Simulation summary

We ran LAK with a full core hole on r²SCAN geometries on an O atom (neighbours Ga at 1.86 Å (which has 5 O), Zn at 2.01 Å (4 O), In at 2.08 Å (5 O)) in a-InGaZnO (In:Ga:Zn = 2:1:2) (quenched structure 5, no defects, broadening of 1 eV, energy axis shifted so the ZnO peak matches experiment) (remark: such values missed their lab check; a learned potential made the glass) and found that its O K-edge XANES onset energy at σ = 0.25 Mb is 531.70 eV, its center of mass of the O K-edge XAS spectrum between 528 and 548 eV is 538.35 eV, its position of the 1st of 3 absorption peaks at the O K edge is 533.8 eV, its O K-edge photoabsorption peak location (no. 2 of 3) is 536.2 eV and its oxygen K-edge NEXAFS peak position (3rd peak out of 3) is 543.1 eV.
When CH3O adsorbed on Mo(321) precovered with 1.2 PhEt per nm² (1.67 nm² cell, PhEt: ethylbenzene) is calculated with rev-vdW-DF2, the nearest surface Mo distance from adsorbate O is 2.10 Å, the d_C–H of the adsorbed species is 1.10 Å and the d_C–O of the adsorbed species is 1.43 Å.
When a neutral Al atom on Ge's site in H-passivated Ge(111) (slab model with a 1.25 nm² lateral cell) is calculated with r²SCAN+rVV10, the average Al–host bond length in the topmost atomic layer is 2.48 Å, the average Al–host bond length for Al in the second atomic layer is 2.46 Å, the avg. Al-host bond length (Al in atomic layer 3) is 2.45 Å, the mean Al–host nearest-neighbor distance in the fourth atomic layer is 2.45 Å, the mean length of the Al atom's bonds to the host (in the eighth atomic layer) is 2.45 Å and the average length of the Al–host bonds at a top-layer site lacking its H is 2.40 Å.
We ran r²SCAN+rVV10 on r²SCAN geometries on cleavage on the (310) plane of C in Fd-3m (a cut that shares one atomic plane's atoms between the two sides) (remark: not checked against measurements) and found that its relaxed cleavage energy (sum over both faces, 1×1 cell) is 12.73 J/m².